Calculated properties

r²SCAN run on low quartz (silica), H_i-V_O complex, charge state +1 finished: Bader charge of O (one atom 6.3 Å from the defect's centre) = -1.61 e
r²SCAN run on amorphous InGaZnO4 of low density (5.53 g/cm³), O atom (bonded to 1 In and 2 Ga; to 1 In, 2 Ga and 1 Zn without the defect; 3.49 Å from the defect) at an O vacancy (charge +2; the missing O was bonded to 2 In and 1 Ga; nearest metals In at 2.5 Å, Ga at 3.0 Å, In at 3.0 Å, Zn at 3.1 Å and In at 3.3 Å) (remark: not checked against measurements; a learned potential made the glass; without the cell's charged background, about 0.2 eV higher per unit of positive charge; with the core hole its sign may differ) finished: initial-state O 1s binding-energy shift (relative to its element's mean in the defect-free film) = 0.24 eV, initial-state O 1s binding-energy shift (relative to the same atom without the defect) = -0.12 eV
transition-state theory on HSE06-D3(BJ)//r2SCAN+rVV10 run on clean Si(111)-2×2 with adatoms, reaction SiH3CH3(g) → SiH2CH3* + H* (dissociative adsorption; SiH2CH3 goes to the Si rest atom and H to the Si adatom) at an adatom and the nearest rest atom (bare Si and bare Si), 1.54 nm² cell (remark: r2SCAN+rVV10 missed its lab check on barriers) finished: log10 of the rate constant of crossing the barrier in s⁻¹ (from the adsorbed state, 800 °C) = 8.3, log10 of the rate constant of crossing the barrier in s⁻¹ (from the adsorbed state, 1000 °C) = 8.8
rev-vdW-DF2 run on SiIN(CH3)2(ads) on Si-terminated TiSi2(111), C54 phase finished: net Bader charge on the adsorbate = -0.41 e, work function change on adsorption (one adsorbate per 1.36 nm²) = -0.55 eV, highest harmonic wavenumber of the adsorbate = 3012 cm-1
RPBE ΔSCF on r2SCAN+rVV10 geometries run on bare Ru(0001), C atom (in C9H10O3Ru; bonded to 3 C, and to Ru of the surface) of reacted tricarbonyl(2,3-dimethylbutadiene)ruthenium (split into C8H10O2Ru (on Ru) and CO (on Ru)), coverage 0.99 per nm² (remark: its lab check passed, but had no case like this; other products may be lower) finished: core-level C 1s binding energy (from the Fermi level, calibrated to one measured line) = 284.36 eV
r²SCAN run on monoclinic hafnium oxide (#14), Li_i-N_O complex, minimum-energy configuration at every charge state (remark: the pair may not be bound; not checked against measurements) finished: relaxation volume (charge +3, Fermi level at the valence band top) = 4.6 Å³, relaxation volume (charge +3, Fermi level at the conduction band bottom) = 7.2 Å³
RPBE//rev-vdW-DF2 run on CHCHCHCC adsorbed on the Si-terminated NbSi2(10-12) surface (remark: the same calculation in rev-vdW-DF2 missed its lab check) finished: formation energy (against CH4(g) and H2(g)) = 6.82 eV
optB88-vdW//r2SCAN+rVV10 run on amorphous Si3N4 with 4.3 NH2 and 4.3 NH per nm², HfCl4 adsorbed on a full inhibitor layer of acetic acid (bound by AcOH + NH2* → C2H3O2* + NH3; 4.3 per nm²), less one molecule per cell,, 1.16 nm² cell (remark: not checked against measurements; one patch of a glass that a learned potential made; the slab has a lower form) finished: molecular adsorption energy (negative if bound) = -2.05 eV
harmonic transition-state theory on r2SCAN+rVV10//rev-vdW-DF2 run on surface reaction between N(CH3)2* and CH3OH* giving HN(CH3)2* and CH3O* on molybdenum (110) (remark: the same calculation in rev-vdW-DF2 missed its lab check on barriers) finished: log10 of the forward rate constant in s⁻¹ (200 °C, per site at unit coverages) = 7.3, log10 of the forward rate constant in s⁻¹ (300 °C, per site at unit coverages) = 8.2, log10 of the forward rate constant in s⁻¹ (400 °C, per site at unit coverages) = 8.8, log10 of the backward rate constant in s⁻¹ (300 °C, per site at unit coverages) = 1.7
GGA-PBEsol run on vacancy-compensated Sr-doped Pca2₁ HfO2, Sr on 3.12% of cation sites and vacancies on 1.56% of O sites, (111) film with εxx = εyy = 0% in the film plane, one Hf31SrO63 SQS supercell, homogeneous reversal via space group Pbcm, O atoms traversing the cation planes (remark: the same calculation in r2SCAN+rVV10 missed its lab check; real films switch at far lower fields) finished: intrinsic coercive field from the path's steepest slope (forward) = 20.2 MV/cm, intrinsic coercive field from the path's steepest slope (backward) = 18.6 MV/cm
ωB97M-V//r2SCAN+rVV10 run on OH on an initially clean (100) surface of Si0.5Ge0.5 with tilted (buckled) dimers in a p(2×2) arrangement, undissociated, 0.82 molecules/nm² (remark: the same calculation in r2SCAN+rVV10 missed its lab check; one random arrangement of the alloy) finished: adsorption energy (negative if bound) = -4.45 eV
DD-RSH-CAM run on monoclinic arsenic triselenide, C_As center, occupying 4e with 3 Se neighbours at an average 2.42 Å (remark: this method missed its lab check) finished: transition level above valence band (+1/0) = 0.64 eV, transition level below conduction band (+1/0) = 1.55 eV, transition level above valence band (0/-1) = 1.59 eV, transition level below conduction band (0/-1) = 0.60 eV
r2SCAN+rVV10 run on lone Ca atom on a substrate-free h-BN monolayer having a single vacancy at an B site (remark: this method missed its lab check) finished: binding energy (at its deepest site, against the free atom, positive if bound) = 7.29 eV, energy relative to the free atom (at the transition state for passing through) = -3.94 eV, energy relative to bulk Ca (at its deepest site) = -5.05 eV, energy relative to bulk Ca (at the transition state for passing through) = -1.71 eV, energy relative to an adatom on the pristine sheet (at its deepest site) = -7.10 eV, energy relative to an adatom on the pristine sheet (at the transition state for passing through) = -3.75 eV
HSE06 on r2SCAN geometries run on non-crystalline Ga-Zn oxide of metal composition Ga:Zn = 1:5, nearest metal to an H on metal at interstitial H (charge -1) (remark: such values missed their lab check; a learned potential made the glass; some sites include a lasting rearrangement of the glass; most sites probably have a lower form) finished: size of the quadrupole coupling C_Q of ⁶⁷Zn (mean over 7 sites where that is Zn) = 21.1 MHz, size of the quadrupole coupling C_Q of ⁶⁷Zn (lowest of 7 sites where that is Zn) = 10.2 MHz, size of the quadrupole coupling C_Q of ⁶⁷Zn (highest of 7 sites where that is Zn) = 35.5 MHz, scatter (1σ) of the size of the quadrupole coupling C_Q of ⁶⁷Zn (over 7 sites where that is Zn) = 7.8 MHz
RPBE on rescaled PBEsol geometries run on hexagonal Co (cobalt) (#194), (0001) cleavage with H occupying interstitial sites on the fracture plane, 2 H per primitive in-plane unit cell (planar density 38.25 × 10¹⁴ cm⁻²), electrically neutral cell, fracture plane between layers originally 1.98 Å apart (remark: not checked against measurements) finished: change in the rigid work of separation per H atom (from the pure crystal's) = -0.21 eV, peak traction (in rigid separation, estimated at PBEsol's peak opening) = 26.6 GPa, relative change in the peak traction (from the pure crystal's, estimated at PBEsol's peak opening) = -7.6 %
B2GP-PLYP-D3(BJ)//ωB97X-D3(BJ) run on gas-phase SH⁺ formation via e⁻ + Bi(SH)2 → Bi(SH) + SH⁺ + 2e⁻ (remark: not checked against measurements) finished: thermochemical threshold energy at 0 K = 12.27 eV